We ran r2SCAN0 on Ca16Zr15MoO48 (P-1, no. 2) and found that its calculated energy band gap is 3.13 eV.
When CuMg2GaS4 (I-4, no. 82) is calculated with DD-r2SCANH with spin-orbit coupling, the calculated energy band gap is 3.55 eV.
We ran DFT-PBEsol on Ti3GeN2 (P6_3/mmc, no. 194) and found that its calculated energy band gap is 0.00 eV.
When Cu2InBSe4 (I-4, no. 82) is calculated with hybrid DFT (HSE06), the calculated energy band gap is 1.75 eV.
When LuBi15Zr16O56 (R-3m, no. 166) is calculated with hybrid DFT (HSE06), the calculated energy band gap is 4.01 eV.
When Cu2CdGeTe2Se2 (C2, no. 5) is calculated with hybrid DFT (HSE06), the calculated energy band gap is 0.74 eV.
We ran DFT (r2SCAN) on full-Heusler Cu2MnIn and found that its calculated energy band gap is 0.00 eV.
We ran GW (G0W0 from r2SCAN) on Mg2GaSbN4 (Pmn21) (start: r²SCAN) and found that its calculated energy band gap is 3.00 eV.
When Ag2MgGeTe4 (I-4, no. 82) is calculated with r2SCAN+rVV10, the calculated energy band gap is 0.65 eV.
When tetragonal diplatinum silicide is calculated with DFT-PBEsol, the calculated energy band gap is 0.00 eV.
When Sc17GaIr6O36 (P1, no. 1) is calculated with r2SCANh, the calculated energy band gap is 3.47 eV.
We ran hybrid DFT (HSE06) on MgB2C2 (Pmmn, no. 59) and found that its calculated energy band gap is 1.19 eV.
When Zr32IrTe31 (Cm, no. 8) is calculated with DFT (r2SCAN), the calculated energy band gap is 0.00 eV.
We ran DFT (r2SCAN) on Mo3P (C2/m) and found that its calculated energy band gap is 0.00 eV. As measured, Mo3P (I-42m) has a band gap of 0 eV (a metal, no gap).
When PbFCl-type barium fluoride iodide is calculated with hybrid DFT (HSE06), the calculated energy band gap is 5.06 eV.
When Cs2HfO3 (Cmcm) is calculated with DD-r2SCANH with spin-orbit coupling, the calculated energy band gap is 6.99 eV.